DFT results

Pt3MnO8, free-standing 2D crystal
functional: LDA+U
ionisation energy: 7.43 eV

Ga2VNb3C2 (P3m1, No. 156), (11-20) facet, film 4.6 angstroms in thickness
functional: PBEsol
surface energy: 2.66 J m-2

Ag3KRb2C6 (C2/m, No. 12)
functional: TM
computed electronic band gap: 2.34 eV

Ir2PdSi2 (P4/mbm), (100) surface, 10.5 Å film
functional: mBEEF
remark: doubtful: it includes the strain energy of another functional's geometry
surface energy: 2.21 J m-2

Al4AuPd3Ca2 (P-4m2, No. 115), Na-for-Ca substitution, 1 of 8 replaced
functional: r2SCAN
electronic DOS in a window of about ±0.4 eV centered on the Fermi energy: 0.439 states/eV per atom

ordered Cd0.8Zn0.2O (R3m, No. 160), Cu-for-Zn substitution, 1 of 4 replaced
functional: r2SCAN
lattice parameter a: 3.495 Å
lattice constant c: 43.44 Å
average distance from the dopant site to its 4 nearest neighbors: 2.044 Å
relative change in mean atomic volume: -0.108 %

InRh4Ca2Sb3 (P-4m2, No. 115), neutral Sb-site vacancy (4-fold site), 30 atoms per supercell, pure elements as reference
functional: HSE06
remark: doubtful: it includes the strain energy of another functional's geometry
energy of formation: 2.65 eV

Zn2IrSr (R-3m, No. 166), (10-10) facet, film 9.9 angstroms in thickness
functional: HSE06
remark: doubtful: it includes the strain energy of another functional's geometry
surface energy: 1.17 J m-2

AlRbS2 (Ama2, No. 40), P-for-S substitution (5-fold site), 1 of 16 replaced
functional: PBEsol
net spin magnetization integrated over the cell: 1 μB
maximum atom-resolved spin moment: 0.405 μB

Pd2Te2SeS (P21), neutral S vacancy, 24-atom cell, from the pure elements
functional: rVV10
energy of formation: 1.62 eV

thorium(IV) nitride (R-3m, No. 166), neutral Th-site vacancy (6-fold site), supercell of 28 atoms
functional: r2SCAN
average outward displacement of the defect's nearest neighbors: 0.402 Å
max. displacement of host atoms: 0.403 Å

Mg3Ir2CuIn3 (P-62m), (10-10) surface, 19.8 Å film
functional: HSE06
remark: doubtful: it includes the strain energy of another functional's geometry
surface energy: 1.31 J m-2

MgZr6Sn (P-6m2), Hf substituting for Zr (site 1 of 2), 1 in 18
functional: N12
remark: doubtful: it includes the strain energy of another functional's geometry
substitutional energy: 0.16 eV

terbium niobate (C2/c, No. 15)
functional: PBEsol
enthalpy of formation: -3.19 eV/atom

Mg5SrTe2Se4 (C2, No. 5)
functional: PBEsol
enthalpy of formation: -1.20 eV/atom

HfTa4Si3 (I4/mcm)
functional: HSE06
electronic DOS in a window of about ±0.4 eV centered on the Fermi energy: 0.475 states/eV per atom